Simulation summary

Within r2SCAN meta-GGA, CaGdPTe [R3m] is found to have a hole effective mass mh* harmonically averaged over directions of 0.266 m_e, a VRH shear modulus G of 39.28 GPa, a Hill-averaged Young's modulus of 96.09 GPa, a C11 of 111.0 GPa, a C12 of 29.29 GPa and a C13 of 35.30 GPa.
Within MACE-MPA-0 (machine-learned potential), CaPdCl4 [I4/mcm] is found to have a C44 of 13.83 GPa and a Poisson's ratio (Hill) of 0.340.
hexagonal Ni₃Co [P6₃/mmc] (-1.2% biaxial strain in the (0001) plane) was studied in r2SCAN meta-GGA, where its theoretical band gap Eg equals 0.00 eV.
orthorhombic InGaNSb [Pmmm] was studied in DFT (PBEsol) (remark: without LO-TO splitting), where its highest phonon wavenumber at q = 0 (without LO–TO splitting) equals 237 1/cm.